Calculated properties

HISS gives substitutional Sr on the Hf site (SrHf) in o-hafnium dioxide (Pca2_1, No. 29) (net spin 1 μB at charge -1 and 0 μB at charge -2) (remark: one charge is never the lowest (negative U)) a mass-weighted displacement ΔQ between the charge states (-1/-2) of 3.40 amu^½ Å and a largest displacement of an atom between the charge states (-1/-2) of 0.25 Å. DD-PBE0 on HSE06 geometries gives a F–Ge defect pair (F_i–Ge_Ga) in hexagonal gallium(III) nitride (charge +1, spin 1/2, about C1 symmetry, nucleus: Ga with 4 N at 1.94 to 2.00 Å, 1.94 Å from the atom with the most spin) (remark: this charge is never the stable one; the isotropic part lacks core polarization) an isotropic ⁶⁹Ga hyperfine coupling a of -71.8 MHz and an axial ⁶⁹Ga hyperfine coupling b (A∥ = a + 2b) of -1.63 MHz. r2SCAN+rVV10 predicts that a single Ag adatom on Si(111), with one F on each top Si atom (remark: this method missed its lab check on metal adatoms; may depend on the cell and k-mesh; an idealized termination) has an adsorption energy from the free atom (negative if bound) of -0.741 eV. r2SCAN ΔSCF predicts that a vacancy–Mg defect pair (VO–MgTi) in tetragonal strontium titanium oxide (I4/mcm, No. 140) (charge 0, on the O site with 2 Ti at 1.96 Å and 4 Sr at 2.76 Å, atom: Ti with 5 O at 1.78 to 1.94 Å, 2.1 Å from the defect) (remark: such values missed their lab check, which had only other elements) has a core-level Ti 2p binding-energy shift (relative to the perfect crystal) of -0.29 eV, an initial-state part of the Ti 2p shift (relative to the perfect crystal) of -0.42 eV and a final-state (screening) part of the Ti 2p shift (relative to the perfect crystal) of 0.13 eV. r2SCAN on r2SCAN+rVV10 geometries gives the reaction Si-O + CH3OH → Si-OCH3 + H-O of one molecule with one Si-O bond in borophosphosilicate glass with a 3:2:14 molar ratio of boron to phosphorus to silicon (model composition Si28B6P4O75) (at one 1.63 Å bond picked for a low transition state, with the attacked Si bonded to 4 O, and the leaving O to 1 P and 1 Si at an angle of 151° to the bond) (remark: the same calculation in r2SCAN+rVV10 missed its lab check on reaction energies; the glass is a bond-switching model) a reaction energy (from the free gas and the empty glass, negative if favourable) of -0.21 eV. r2SCAN on r2SCAN+rVV10 geometries predicts that a surface O atom (bonded to H and 2 La, and to Hf of the adsorbate; 0.2 Å above the adsorbate-free surface's top heavy atom) beside the adsorbed product of the step O-Hf(NEtMe)3* + H2O → O-Hf(NEtMe)2(OH)* + HNEtMe (earlier: Hf(NEtMe)4 binds at O-H and loses NEtMe as HNEtMe) on hydroxylated hexagonal La2O3(0001), with 10.0 OH per nm² (coverage 0.83 per nm²) (remark: one of several forms of this termination; the surface is metastable, as it has a lower form; the product may have lower forms; a little less sure, as it converged slowly) has a Bader charge of O (with the core hole, counting its charge) of -0.85 e. HSE06 ΔSCF on r2SCAN+rVV10 geometries gives a surface O atom (bonded to H and 2 Zn; accepting an H bond from O; 0.2 Å above the adsorbate-free surface's top heavy atom) beside the adsorbed product of the step O-ZnEt* + H2O2 → O-Zn(OEt)* + H2O (earlier: ZnEt2 binds at O-H and loses Et as C2H6) on hydroxylated wurtzite ZnO(0001), with 5.6 bridging OH per nm² (coverage 0.92 per nm²) (remark: its lab check passed, but had no case like this; the slab has an unscreened polarization field; the slab's own field lowers the top's lines by roughly 0.2 eV against the substrate's; the product may have lower forms) a core-level O 1s binding energy (from the vacuum level of the adsorbate-free surface, calibrated to one measured line) of 534.44 eV and a core-level O 1s binding-energy shift (relative to the substrate's own line) of 1.32 eV. r2SCAN+rVV10//rev-vdW-DF2 gives the reaction Al(N(CH3)2)(dmap)* → Al(N(CH3)2)* + dmap* on Al/Cu-terminated θ-CuAl2(101) (dmap: 1-dimethylamino-2-propoxide) (remark: the same calculation in rev-vdW-DF2 missed its lab check; DFT didn't follow the whole path) an activation barrier from the adsorbed reactant of 1.66 eV.